Calculated properties

## magnesium adatom on gold (100)
r²SCAN+rVV10 results
adatom–Au bond length (shortest) at the lowest-barrier diffusion transition state: 2.52 angstrom
height above the topmost atom of the clean surface at the saddle point of the lowest-barrier hop: 1.95 angstrom
Bader charge at the transition state for the most favourable hop: 1.22 e
unsigned Hirshfeld spin moment of the adatom in the transition state for the easiest hop: 0.00 Bohr magnetons